* MoPBr in #160, ultrathin sheet, 2L: DFT (r2SCAN) (remark: doubtful) WF 3.56 eV
* ordered In0.375Al0.625P in #8: PW91 calculated largest spacing between adjacent energy levels near the Fermi level 1.508 eV, calculated highest occupied to lowest unoccupied eigenvalue gap 1.508 eV
* AgBiPI(11-20) slab in #160, thickness t = 6.1 Å: MACE-MPA-0 (machine-learned potential) E_surf 0.07 J/m2
* ordered NbAs0.5P0.5 in #44: PET-OMat-S (machine-learned potential) lowest zone-centre optic mode frequency (negative when imaginary) 154.3 cm-1